Calculated properties

When an O atom (bonded to 1 Ga and 3 Zn; 3.86 Å from the defect) at an O vacancy holding one H (charge +1; as H on metal; the missing O was bonded to 2 Ga and 1 Zn; nearest metals Zn at 1.9 Å, Ga at 2.0 Å, Ga at 2.4 Å, Zn at 3.2 Å and Ga at 3.3 Å) in amorphous Ga-Zn oxide (Ga:Zn = 1:2) is calculated with r2SCAN meta-GGA (remark: not checked against measurements; a learned potential made the glass; without the cell's charged background, about 0.2 eV higher per unit of positive charge; with the core hole its sign may differ), the initial-state O 1s binding-energy shift (relative to its element's mean in the defect-free film) is -0.59 eV and the initial-state O 1s binding-energy shift (relative to the same atom without the defect) is 0.11 eV.

We ran r2SCAN meta-GGA on an O atom (bonded to 4 In; 3.46 Å from the defect) at an O vacancy holding one H (charge -1; as H on metal; the missing O was bonded to 2 In and 2 Ga; nearest metals In at 1.8 Å, Ga at 2.0 Å, In at 2.1 Å, Ga at 2.5 Å and Ga at 3.7 Å) in amorphous oxide of In and Ga in the atomic ratio 1:2 (remark: not checked against measurements; a learned potential made the glass; metals trap two of the electrons, and in HSE06 such forms are almost never as stable as charge +1; without the cell's charged background, about 0.2 eV higher per unit of positive charge; with the core hole its sign may differ) and found that its initial-state O 1s binding-energy shift (relative to its element's mean in the defect-free film) is -0.30 eV and its initial-state O 1s binding-energy shift (relative to the same atom without the defect) is -0.23 eV.

We ran r2SCAN meta-GGA on an O atom (bonded to 1 In and 2 Ga; 2.86 Å from the defect) at interstitial H (charge -1; as a hydroxyl; nearest metals Zn at 2.4 Å, In at 2.5 Å, In at 2.5 Å, Ga at 2.7 Å and Ga at 2.7 Å) in a-In–Ga–Zn–O with cation ratio In:Ga:Zn = 2:3:1 (remark: not checked against measurements; a learned potential made the glass; metals trap two of the electrons, and in HSE06 such forms are almost never as stable as charge +1; without the cell's charged background, about 0.2 eV higher per unit of positive charge; with the core hole its sign may differ) and found that its initial-state O 1s binding-energy shift (relative to its element's mean in the defect-free film) is 0.06 eV and its initial-state O 1s binding-energy shift (relative to the same atom without the defect) is -0.11 eV.

We ran r2SCAN meta-GGA on an O atom (bonded to 2 Ga and 1 Zn; 2.93 Å from the defect) (the lower in shift of 2 such) at an O vacancy with one H 2.4 Å away (charge -1; as H on metal; the missing O was bonded to 3 Ga; the metals nearest to the vacant site are Ga at 1.5 Å, Ga at 1.7 Å, Ga at 2.1 Å, Ga at 3.1 Å and Zn at 3.4 Å) in amorphous oxide of Ga and Zn in the atomic ratio 5:1 (remark: not checked against measurements; a learned potential made the glass; metals trap two of the electrons; without the cell's charged background, about 0.2 eV higher per unit of positive charge; with the core hole its sign may differ) and found that its initial-state O 1s binding-energy shift (relative to its element's mean in the defect-free film) is -0.19 eV and its initial-state O 1s binding-energy shift (relative to the same atom without the defect) is -0.24 eV.

We ran r2SCAN meta-GGA on an O atom (bonded to 1 In and 2 Ga; 3.47 Å from the defect) at two interstitial H from a split H2 (charge 0; as one H on metal and a hydroxyl; the metals nearest to either H are Zn at 1.7 Å, Zn at 1.7 Å, Zn at 2.3 Å, Ga at 2.4 Å and Ga at 2.6 Å) in low-density amorphous InGaZnO4 (5.53 g/cm³) (remark: not checked against measurements; a learned potential made the glass; with the core hole its sign may differ) and found that its initial-state O 1s binding-energy shift (relative to its element's mean in the defect-free film) is -0.01 eV and its initial-state O 1s binding-energy shift (relative to the same atom without the defect) is -0.12 eV.

We ran r2SCAN meta-GGA on an O atom (bonded to 2 Ga and 2 Zn; 3.46 Å from the defect) at an O vacancy holding one H (charge -1; as H on metal; the missing O was bonded to 2 Ga and 2 Zn; nearest metals Ga at 1.7 Å, Zn at 2.1 Å, Ga at 2.3 Å, Zn at 2.4 Å and Zn at 2.8 Å) in amorphous oxide of Ga and Zn in the atomic ratio 1:1 (remark: not checked against measurements; a learned potential made the glass; it may ionize in a larger cell; metals trap two of the electrons; without the cell's charged background, about 0.2 eV higher per unit of positive charge; with the core hole its sign may differ) and found that its initial-state O 1s binding-energy shift (relative to its element's mean in the defect-free film) is 0.21 eV and its initial-state O 1s binding-energy shift (relative to the same atom without the defect) is -0.39 eV.

When an O atom (bonded to 3 Ga; 2.86 Å from the defect) at interstitial H (charge +1; as a hydroxyl; nearest metals Ga at 2.5 Å, Ga at 2.6 Å, Ga at 2.6 Å, Ga at 3.1 Å and Ga at 3.2 Å) in a-In–Ga–Zn–O with cation ratio In:Ga:Zn = 1:4:1 is calculated with r2SCAN meta-GGA (remark: not checked against measurements; a learned potential made the glass; without the cell's charged background, about 0.2 eV higher per unit of positive charge; with the core hole its sign may differ), the initial-state O 1s binding-energy shift (relative to its element's mean in the defect-free film) is 0.15 eV and the initial-state O 1s binding-energy shift (relative to the same atom without the defect) is 0.16 eV.

We ran r2SCAN meta-GGA on an O atom (bonded to 4 In; 3.89 Å from the defect) at interstitial H (charge -1; as a hydroxyl; nearest metals Ga at 2.3 Å, In at 2.7 Å, In at 2.8 Å, In at 2.9 Å and In at 3.1 Å) in amorphous oxide of In and Ga in the atomic ratio 3:1 (remark: not checked against measurements; a learned potential made the glass; metals trap two of the electrons, and in HSE06 such forms are almost never as stable as charge +1; includes a lasting rearrangement of the glass; without the cell's charged background, about 0.2 eV higher per unit of positive charge; with the core hole its sign may differ) and found that its initial-state O 1s binding-energy shift (relative to its element's mean in the defect-free film) is 0.44 eV and its initial-state O 1s binding-energy shift (relative to the same atom without the defect) is -0.03 eV.

When an O atom (bonded to 2 In and 2 Zn; 3.39 Å from the defect) at an O vacancy (charge 0; the missing O was bonded to 2 In and 1 Zn; nearest metals In at 1.6 Å, Zn at 1.6 Å, In at 2.1 Å, Zn at 2.9 Å and Zn at 3.2 Å) in amorphous In-Zn oxide (In:Zn = 1:2) is calculated with r2SCAN meta-GGA (remark: not checked against measurements; a learned potential made the glass; with the core hole its sign may differ), the initial-state O 1s binding-energy shift (relative to its element's mean in the defect-free film) is 0.24 eV and the initial-state O 1s binding-energy shift (relative to the same atom without the defect) is 0.00 eV.

We ran r2SCAN meta-GGA on an O atom (bonded to 2 In and 2 Zn; 2.97 Å from the defect) at an O vacancy holding one H (charge -1; as H on metal; the missing O was bonded to 1 In and 2 Zn; nearest metals Zn at 1.9 Å, Zn at 2.0 Å, In at 2.4 Å, In at 2.7 Å and Zn at 2.8 Å) in amorphous In-Ga-Zn oxide (In:Ga:Zn = 5:1:6) (remark: not checked against measurements; a learned potential made the glass; metals trap two of the electrons, and in HSE06 such forms are almost never as stable as charge +1; without the cell's charged background, about 0.2 eV higher per unit of positive charge; with the core hole its sign may differ) and found that its initial-state O 1s binding-energy shift (relative to its element's mean in the defect-free film) is 0.10 eV and its initial-state O 1s binding-energy shift (relative to the same atom without the defect) is 0.05 eV.

We ran r2SCAN meta-GGA on an O atom (bonded to 2 In and 2 Ga; 2.62 Å from the defect) at an O vacancy holding one H (charge -1; as H on metal; the missing O was bonded to 2 In, 1 Ga and 1 Zn; nearest metals Ga at 1.9 Å, Zn at 2.1 Å, In at 2.2 Å, In at 2.4 Å and In at 3.6 Å) in a-In–Ga–Zn–O with cation ratio In:Ga:Zn = 3:2:1 (remark: not checked against measurements; a learned potential made the glass; it may ionize in a larger cell; metals trap two of the electrons, and in HSE06 such forms are almost never as stable as charge +1; without the cell's charged background, about 0.2 eV higher per unit of positive charge; with the core hole its sign may differ) and found that its initial-state O 1s binding-energy shift (relative to its element's mean in the defect-free film) is -0.17 eV and its initial-state O 1s binding-energy shift (relative to the same atom without the defect) is -0.03 eV.

We ran r2SCAN meta-GGA on an O atom (bonded to 1 In and 2 Ga; 3.33 Å from the defect) at an O vacancy (charge +2; the missing O was bonded to 1 In and 2 Ga; nearest metals In at 1.9 Å, Ga at 2.0 Å, Ga at 2.6 Å, Ga at 2.7 Å and In at 3.3 Å) in amorphous oxide of In and Ga in the atomic ratio 1:5 (remark: not checked against measurements; a learned potential made the glass; includes a lasting rearrangement of the glass; without the cell's charged background, about 0.2 eV higher per unit of positive charge; with the core hole its sign may differ) and found that its initial-state O 1s binding-energy shift (relative to its element's mean in the defect-free film) is -0.08 eV and its initial-state O 1s binding-energy shift (relative to the same atom without the defect) is 0.17 eV.